DFT results

1. Cu7Zn2 (P-62m, #189): PBEsol (remark: without LO-TO splitting) highest Γ-point phonon frequency 254 cm⁻¹
2. Au2Ag2SnBi (I4mm, #107), neutral Au on the Bi site (AuBi), 30-atom supercell: PBEsol N(E) within ~0.4 eV of EF 0.348 states/eV per atom
3. MgZn2Te3 (I-4m2, #119), (100) facet, film 6.5 angstroms in thickness: HSE06 surface energy γ 0.32 J/m^2
4. CuFeBr2I2 (P1, #1), I-site Te (TeI) (site 1 of 2), 1/8 substitution: HSE06 calculated largest gap near EF 1.469 eV, calculated occupied-unoccupied gap 1.469 eV, total spin magnetic moment of the cell 1 μ_B, largest on-site spin moment 3.928 μ_B
5. Pt5S4Se5Te (P3m1, #156), neutral vacancy on the Pt sublattice (VPt) (site 4 of 5), 45-atom supercell: GFN1-xTB (tight binding) N(E) within ~0.4 eV of EF 0.384 states/eV per atom
6. Na2PbCdCl6 (R3, #146), Na-site Mg (MgNa) (site 1 of 2), 1/8 substitution: r2SCAN lattice parameter a 6.949 Å, cell length c 19.10 Å, avg. dopant–NN distance (6 neighbors) 2.542 Å, atomic volume change ΔΩ/Ω0 0.080 %
7. Cr4AlB6 MAB phase: r2SCAN N(E) within ~0.4 eV of EF 0.439 states/eV per atom
8. Ti2VSi2Ge (Cmmm, #65), neutral vacancy on the Si sublattice (v_Si), 36 atoms per supercell, pure elements as reference: PBEsol E_form 2.27 eV
9. Ca2Ir2InSn3 (Cm, #8), (010) facet, film 8.7 angstroms in thickness: r2SCAN average nearest-neighbor distance ⟨dNN⟩ 2.736 Å, film thickness measured between the outermost atomic centers 6.818 Å, shortest interatomic distance d_min 2.630 Å
10. Sc2CdSnO6 (R3, #146): mBEEF calculated largest gap near EF 3.409 eV, calculated occupied-unoccupied gap 3.409 eV
11. AgCu3 (P4/mmm, #123), neutral vacancy on the Cu sublattice (VCu) (next to 4 Ag and 8 Cu), 32-atom supercell: r²SCAN+SOC N(E) within ~0.4 eV of EF 0.284 states/eV per atom
12. As4O2Se3S (Cm): SOGGA (remark: doubtful: it includes the strain energy of another functional's geometry) mixing energy relative to As2OS2 and As2OSe2 in the C2/m structure 1.873 meV atom⁻¹